Within LDA, ordered Sc0.8In0.2N [R-3m] (+3% biaxial strain parallel to (0001)) is found to have a hole mass (harmonic mean over directions) of 0.606 m_e. ordered Sb0.5As2.5Ga2 [Cm] was studied in GGA-PBE, where its mean distance from the Sb site to its 4 nearest neighbours equals 2.924 Å. InYN2 [P-3m1] was studied in r²SCAN, where its lattice constant a equals 3.398 Å, its lattice constant c equals 16.40 Å, its density equals 7.042 g/cm³ and its mean distance to the nearest neighbour equals 2.385 Å. Sr2HfSnO6 [P4/m] was studied in MACE-MPA-0 (machine-learned potential), where its volume equals 13.8 Å³/atom. Within MACE-MPA-0 (machine-learned potential), Pd3Rb2Te4 [Fddd] (uniaxial strain ∥ [100]: +2%) is found to have an energy relative to the unstrained cell of 0.632 meV/atom and a uniaxial stress, positive in tension of 0.329 GPa. ordered Sn0.2Si0.8C [P3m1] was studied in PBE+D3, where its mean electron effective mass equals 0.33 m_e. Ca3ZnS4 [Pm-3m] was studied in HSE, where its computed band gap equals 0.33 eV. Within GGA-PBE, Bi2O2S [I4/mmm] is found to have a volume of 18.3 Å³/atom. FeMoB [Fmmm] (under biaxial strain of +3% in the (001) plane, other dimensions fixed) was studied in GGA-PBE, where its net magnetic moment equals 0.00 μB/atom. ordered InSe0.75S0.25 [P3m1] was studied in GW (G0W0@PBE) (remark: doubtful: differences from other cells or methods may come from unequal k-meshes, smearings or other settings), where its computed band gap equals 0.94 eV. Within GGA-PBEsol, SnBaN2C2S2Cl2 [Pm] (-1.6% biaxial strain parallel to (001)) is found to have a volume of 21.2 Å³/atom. Fe4AsPCl2 [P4mm] (spins ferromagnetic) was studied in vdW-DF-cx (remark: doubtful: it includes the strain energy of another functional's geometry), where its formation energy equals -0.14 eV/atom.